DFT results

Calculations on Sn on Ga's site with added F near the interface of amorphous HfO2 on amorphous InGaZnO4 (6.2 Å into the amorphous InGaZnO4 from interface 1) with r²SCAN (remark: one site in one model; not checked against measurements) yield a F dissociation energy to interstitial F 5.0 Å into a-InGaZnO4, E_F at the VBM of a-InGaZnO4 of 0.24 eV, a binding energy (positive if bound) relative to interstitial F 5.0 Å into the amorphous InGaZnO4, Fermi level at mid-gap of amorphous InGaZnO4 of 0.24 eV and a binding energy versus interstitial F 5.0 Å into amorphous InGaZnO4, positive if bound, n-type limit with E_F at the a-InGaZnO4 CBM of 0.24 eV.